DFT results

Al$_{2}$IrMg (Cmcm, #63), Mössbauer signal from 193Ir nuclei
functional: r2SCAN
electric quadrupole splitting at the iridium nucleus: -0.60 mm/s
Ir-site V$_{zz}$: -3.49 ×10²¹ V/m²
Ir quadrupolar asymmetry parameter η$_{Q}$: 0.83

Mg2AuGe (P4/mmm), 197Au Mössbauer spectrum
functional: r2SCAN
electric quadrupole splitting at the gold nucleus: 0.90 mm/s
Au-site V$_{zz}$: 8.51 ×10²¹ V/m²
Au quadrupolar asymmetry parameter η$_{Q}$: 0.00